Calculated properties

Al2 Bi2 Ga2 O9 (No. 55) / r2SCAN+U / bulk elastic modulus 110 GPa
HfS₃ (hafnium trisulfide) (No. 11) / r2SCAN+rVV10 / atomic volume 20 Å³ per atom
Cu1 Hf5 Sb3 (No. 193) / r2SCAN / formation energy -0.5 eV per atom
F6 Pt1 Zn1 (No. 148) / r2SCAN / D_calc 6.32 g/cc / signed distance to the hull of all other phases (positive above) -85 meV per atom / cohesive energy of the solid 3.51 eV per atom [experimental value: density = 6.31 g/cm³ (LiSbF6 type, powder)]
HfPt3 (Pmmn) / r2SCAN / bulk elastic modulus 242 GPa
O1 Se3 Te1 (No. 1), element: Te / PBEsol, harmonic / lowest non-acoustic phonon frequency at Γ using the PBEsol functional (negative values denote imaginary modes) 36 cm^-1 / highest Γ-point phonon frequency without LO-TO splitting (PBEsol) 544 cm^-1 / PBEsol frequency of the softest cell-doubling mode (negative values denote imaginary modes) -9 cm^-1 / PBEsol highest phonon frequency ω_max 650 cm^-1
Mg2 O4 Zr1 (No. 91) / r2SCANh, of the electrons alone, at long wavelengths / linear birefringence 0.003 / refractive index 1.817
AgInSiS4 (I-4) / HSE06 / calculated bandgap 3.0 eV